{"formula": "HgZn2Te3", "sg": "Cc, monoclinic", "case": "As incorporated on the Te sublattice (site 2 of 3), 16.7% As", "xc": "optB88-vdW", "calculated largest energy gap near the Fermi level [eV]": 0.433, "calculated E_gap (HOMO-LUMO) [eV]": 0.000}
{"formula": "Ba5Mg", "sg": "C2/m, monoclinic", "xc": "HSE", "DOS near E_F (about ±0.2 eV) [states/eV per atom]": 1.201}
{"formula": "ordered BiSeI0.5Cl0.5", "sg": "Pmn21, orthorhombic", "xc": "GGA-PBEsol", "remark": "doubtful: the cell and its end members may not have kept one structure", "mixing energy relative to BiSeI and BiSeCl in the Pnma structure [meV/atom]": 10.33}
{"formula": "AcOBr (actinium oxybromide)", "sg": "P4/nmm, tetragonal", "case": "Se incorporated on the Br sublattice, 25% Se", "xc": "SCAN", "total spin moment m_s of the cell [μ_B]": 1, "maximum spin magnetic moment on a single atom [μ_B]": 0.470}
{"formula": "ZrPtCuAl", "sg": "F-43m", "case": "(110) surface, 8.9 Å film", "xc": "r²SCAN", "DOS near E_F (about ±0.2 eV) [states/eV per atom]": 0.454}
{"formula": "ordered Mg6ZnIn0.5Ga1.5", "sg": "P-6, hexagonal", "xc": "r²SCAN", "DOS near E_F (about ±0.4 eV) [states/eV per atom]": 0.359, "mixing energy relative to Mg6ZnGa2 and Mg6ZnIn2 in the P-62m structure [meV/atom]": 1.451}
{"formula": "(110)-oriented Y2RuNi surface", "sg": "Fm-3m, cubic", "case": "9.5 Å film", "xc": "HSEsol", "WF [eV]": 3.4}
{"formula": "Ta3Mo3CN3", "sg": "P4mm, tetragonal", "case": "W incorporated on the Mo sublattice (next to 2 N), 1 in 12", "xc": "r2SCAN+SOC", "remark": "doubtful: it includes the strain energy of another functional's geometry", "substitutional energy [eV]": 0.3}
{"formula": "Cs3KS2", "sg": "P-4m2", "case": "Ba substituting for Cs (site 2 of 3), 1 in 12", "xc": "HSE", "calculated largest energy gap near the Fermi level [eV]": 2.261, "total spin moment m_s of the cell [μ_B]": 1, "maximum spin magnetic moment on a single atom [μ_B]": 0.005}
{"formula": "CsKLi2TiSe4", "sg": "P2, monoclinic", "xc": "SCAN", "remark": "doubtful: it includes the strain energy of another functional's geometry", "E_form [eV/atom]": -1.5}
{"formula": "Y3Zn2Si4", "sg": "C2/m, monoclinic", "case": "neutral interstitial Y, 27-atom cell", "xc": "vdW-DF", "DOS near E_F (about ±0.4 eV) [states/eV per atom]": 0.365}
{"formula": "BaSrCa2Sb2O", "sg": "Imm2, orthorhombic", "xc": "GGA-PBEsol", "atomic volume [Å³/atom]": 29}